Within r²SCAN+rVV10 with HSE06 band edges, C on P's site in CuPt-ordered In2AsP (space group R3m) (in the growth that favours it most) is found to have a formation energy with Fermi level in mid gap of 2.41 eV. Mg on Li's site in LiInMo3O8 (space group P3m1) (in the growth that favours it most) was studied in r²SCAN with HSE06 band edges (remark: further charges may be stable), where its formation energy with Fermi level in mid gap equals 0.16 eV. Within r²SCAN with HSE06 band edges, a lithium vacancy in rhombohedral LiSbF6 (space group R-3) (optimal growth conditions for forming the defect) (remark: further charges may be stable) is found to have a formation energy with Fermi level in mid gap of 0.12 eV. A cesium antisite on the terbium site in orthorhombic CsTbZnSe3 (space group Cmcm) (optimal growth conditions for forming the defect) was studied in r²SCAN+rVV10 with HSE06 band edges (remark: further charges may be stable), where its formation energy with Fermi level in mid gap equals 1.84 eV. Within r²SCAN+rVV10 with HSE06 band edges, a selenium vacancy in rhombohedral TeSe2 (space group R-3m) (optimal growth conditions for forming the defect) (remark: further charges may be stable) is found to have a formation energy with Fermi level in mid gap of 0.52 eV. Within r²SCAN+rVV10 with HSE06 band edges, fluorine incorporated on the selenium sublattice in tetragonal Zn2TeSe (space group P-4m2) (optimal growth conditions for forming the defect) is found to have a formation energy with Fermi level in mid gap of 1.33 eV. A mercury vacancy in trigonal HgCdTe2 (space group P3m1) (optimal growth conditions for forming the defect) was studied in r²SCAN+rVV10 with HSE06 band edges (remark: further charges may be stable), where its formation energy with Fermi level in mid gap equals 1.19 eV. An yttrium vacancy in orthorhombic Y2ZnS4 (space group Pnma) (growth environment most conducive to this defect, lattice site 4c (0.23, 0.25, 0.49)) was studied in r²SCAN with HSE06 band edges, where its formation energy with Fermi level in mid gap equals 2.12 eV.